We ran r2SCAN+rVV10 with HSE06 band edges on F-43m CdS(110) on Im-3 IrAs3(110) and found that its valence offset (film less substrate) is -1.98 eV and its conduction offset (film less substrate) is -0.594 eV.
We ran r2SCAN with HSE06 band edges on Zn3Pt on amorphous SiO2 (remark: a learned potential made the glass; doubtful) and found that its hole barrier is 5.31 eV.
When trigonal CaMg2Sb2(0001) with a cubic TiW(111) [bcc (111)] overlayer is calculated with r2SCAN+rVV10, the shortest distance across is 2.76 Å and the interface dipole is 0.510 eV.
We ran r2SCAN+rVV10 with HSE06 band edges on orthorhombic Ba2PdF6(100) on top of orthorhombic barium titanate (100) and found that its valence offset (film less substrate) is 0.354 eV and its conduction offset (film less substrate) is 0.863 eV.
When tetragonal SmSF(001) with a cubic titanium nitride (100) overlayer is calculated with r2SCAN+rVV10, the shortest distance across is 2.76 Å and the interface dipole is -1.80 eV.
When a film of orthorhombic scandium monosilicide (001) on tetragonal tellurium dioxide (100) is calculated with r2SCAN+rVV10 with HSE06 band edges (remark: this method failed a lab check: a barrier's change between two metals on one substrate), the electron barrier is 0.983 eV and the hole barrier is 3.14 eV.
We ran r2SCAN+rVV10 on F-43m GaSb(110) on Pm-3m LaAlO3(110) and found that its work of separation is 0.562 J/m², its shortest distance across is 1.92 Å and its interface dipole is 0.923 eV.
When tetragonal barium titanate (100) on top of cubic barium stannate (100) is calculated with r2SCAN+rVV10 with HSE06 band edges, the valence offset (film less substrate) is 0.325 eV and the conduction offset (film less substrate) is 1.02 eV.
When Tc3Sc on amorphous SiO2 is calculated with r2SCAN with HSE06 band edges (remark: a learned potential made the glass; doubtful), the hole barrier is 5.38 eV.
We ran r2SCAN on amorphous SiO2/HfO2 with an oxide layer of 75% La and 25% Ce (remark: a learned potential made the glass) and found that its threshold shift is -0.475 V, its added thickness is 2.96 Å and its energy per cation from its crystalline oxide is -0.320 eV.
We ran r2SCAN+rVV10 on P-6m2 WN(10-10) on I4/mcm TiSb2(110) and found that its work of separation is 1.74 J/m², its shortest distance across is 2.06 Å and its contact potential is 0.313 eV.
We ran r2SCAN+rVV10 with HSE06 band edges on a vertical WSi2N4/magnesium thioaluminate heterostructure of monolayers and found that its electron barrier from the lower sheet into the upper is -0.0650 eV.
When P-3m1 MgCl2(0001) on Fd-3m Si(110) is calculated with r2SCAN+rVV10, the work of separation is 0.141 J/m², the shortest distance across is 3.49 Å and the interface dipole is -0.309 eV.
When rhombohedral zinc metatitanate (0001) with a rhombohedral molybdenum disulfide (0001) overlayer is calculated with r2SCAN+rVV10, the work of separation is 0.459 J/m², the shortest distance across is 2.70 Å and the interface dipole is -0.539 eV.
We ran r2SCAN+rVV10 on rhombohedral molybdenum disulfide (0001) with a tetragonal Ca3BN3(110) overlayer and found that its work of separation is 0.648 J/m², its shortest distance across is 2.97 Å and its interface dipole is -2.04 eV.
When wurtzite-derived Mg2PN3(100) with a tetragonal zinc fluoride (101) overlayer is calculated with r2SCAN+rVV10, the work of separation is 2.10 J/m², the shortest distance across is 1.88 Å and the interface dipole is 2.63 eV.
When Cmcm Nb2B3(010) on Pm-3m MgAg(110) is calculated with r2SCAN+rVV10, the work of separation is 2.57 J/m², the shortest distance across is 2.79 Å and the contact potential is 0.0238 eV.
We ran r2SCAN on CaLa5S8 (space group I-4) (remark: the crystal is unstable) and found that its energy given off on taking up solid Mg is 0.66 eV per Mg atom.
We ran r2SCAN+rVV10 with HSE06 band edges on titanium dioxide (110) [P42/mnm] on top of tetragonal magnesium fluoride (110), fit 4 and found that its valence offset (film less substrate) is 3.27 eV and its conduction offset (film less substrate) is -2.99 eV.
We ran r2SCAN+rVV10 with HSE06 band edges on cubic scandium oxide (100) on top of silica(001) [I-42d], fit 2 and found that its valence offset (film less substrate) is 1.38 eV and its conduction offset (film less substrate) is -0.761 eV.
We ran r2SCAN on a Lu5Ga3(10-10) slab (space group P63/mcm) and found that its surface energy is 1.33 J/m².
We ran r2SCAN+rVV10 on Fm-3m Li2S(111) on Fd-3m Si(111), fit 2 and found that its shortest distance across is 2.23 Å.
When C2/m MgV2O6(201) on P63/mmc MoTe2(0001) is calculated with r2SCAN+rVV10 with HSE06 band edges, the valence offset (film less substrate) is -3.12 eV and the conduction offset (film less substrate) is -0.349 eV.
We ran r2SCAN+rVV10 on P21/m NbSe3(001) on Pnma TiSi(210) and found that its work of separation is 1.04 J/m², its shortest distance across is 2.42 Å and its contact potential is 0.702 eV.
When the In0.25Ga0.75As/In0.5Al0.5As heterojunction on a (001) InP substrate is calculated with HSE06 with spin–orbit coupling, the electron barrier from the first layer into the second is 0.448 eV, the hole barrier from the first layer into the second is 0.373 eV, the calculated first layer's gap is 0.609 eV and the calculated second layer's gap is 1.43 eV.
When bcc molybdenum(100) with an orthorhombic Zr2Se(100) overlayer is calculated with r2SCAN+rVV10, the work of separation is 2.97 J/m², the shortest distance across is 2.43 Å and the contact potential is -0.0208 eV.
When tetragonal tungsten trioxide (001) with a tetragonal TiGa3(112) overlayer, fit 2 is calculated with r2SCAN+rVV10 (remark: this method failed a lab check: work of separation), the work of separation is 1.53 J/m².
When Im-3m W(110) on F-43m CuCl(110) is calculated with r2SCAN+rVV10, the shortest distance across is 2.54 Å and the interface dipole is 0.289 eV.
When lithium on a beryllium telluride (001) substrate is calculated with r2SCAN with HSE06 band edges (remark: this method failed a lab check: a barrier's change between two contacts on one III–V crystal; this method failed a lab check: a barrier's change between two nitrides or other such compounds on Si or Ge), the electron barrier is 0.480 eV and the hole barrier is 1.93 eV.
When cubic indium phosphide (110) on top of half-Heusler lithium zinc phosphide (110) is calculated with r2SCAN+rVV10 with HSE06 band edges, the valence offset (film less substrate) is -0.460 eV and the conduction offset (film less substrate) is -0.930 eV.
We ran r2SCAN on MgZn2Te3 (space group Cc) and found that its volume is 30.3 Å³ per atom.
We ran r2SCAN on a-HfO2 covered by Ir3Sc (remark: a learned potential made the glass) and found that its work function of the parted electrode is 3.28 eV and its unrelaxed work of separation is 3.61 J/m².